According to r2SCAN with HSE06 band edges, a Co atom occupying a Ca lattice site in SrCaNF in R3m (in the growth environment that most promotes this defect) has an E$_f$(q = -3, E$_F$ = E$_{VBM}$) of 10.77 eV.

According to HSE06+SOC, Si0.90625Sn0.09375/Si0.625Ge0.375 on Si(001) (remark: the electron barrier from the first layer into the second missed its lab check) has a valence-band edge of Si$_{0.90625}$Sn$_{0.09375}$ above that of Si$_{0.625}$Ge$_{0.375}$ of -0.062 eV.

According to r2SCAN+rVV10 shifted to the HSE06 gap, CsRb$_2$ZrCl$_8$ in P2/m has a refractive index n (λ = 589 nm) of 1.63.

According to r2SCAN+rVV10 with HSE06 band edges, P63/mmc Cd(0001) on I-43d Bi4Ge3O12(100) (remark: this method failed a lab check: a barrier's change between two metals on one substrate) has a barrier height Φ$_{Bn}$ of 1.25 eV.

According to r2SCAN meta-GGA, a dilute C solute on Si's site in CoNiSi4 in P4/mmm has a solute misfit volume of -3.8 Å³ per solute atom.

At the r2SCAN meta-GGA level, Y$_8$IrCu$_2$ in C2/m shows an EFG V$_{zz}$ (Ir) of 11.1 ×10²¹ V/m², a η$_Q$(Ir) of 0.49, a modulus of the iridium nuclear quadrupole coupling e²Qq/h of 219 MHz and a highest ν$_{NQR}$(Ir) of 114 MHz.

According to r2SCAN+rVV10 shifted to the HSE06 gap, Na2NpSnSe4 in P2/m has a direct-transition absorption onset at α = 10 × 10⁴ cm⁻¹ of 2.81 eV.

At the r2SCAN+rVV10 level, La$_3$AuGeSe$_7$ in P6$_3$ shows a modulus of the gold nuclear quadrupole coupling e²Qq/h of 462 MHz and a highest ν$_{NQR}$(Au) of 231 MHz.

According to G0W0@r2SCAN, K2CuIn3Se6 in C2/c (on the r2SCAN+rVV10 structure) has a theoretical energy band gap of 2.09 eV.

According to r2SCAN meta-GGA, a-Al$_2$O$_3$ on Ga$_2$AsP (remark: a learned potential made the glass; this method failed its lab check) has an insulator mass density ρ of 3.015 g cm⁻³ and an optical permittivity of the dielectric of 2.713.

At the r2SCAN with HSE06 band edges level, an O atom occupying a F lattice site in orthorhombic BaF$_2$ in Pnma (4c site (0.36, 0.25, 0.43), most favorable growth conditions for this defect) shows an E$_f$(q = +2, E$_F$ = E$_{VBM}$) of -1.88 eV.

At the HSE06+SOC level, InAs0.6875Sb0.3125/GaSb on GaSb(001) shows a conduction-band edge of GaSb above that of InAs$_{0.6875}$Sb$_{0.3125}$ of 0.730 eV and a theoretical E$_g$(InAs$_{0.6875}$Sb$_{0.3125}$) of 0.097 eV.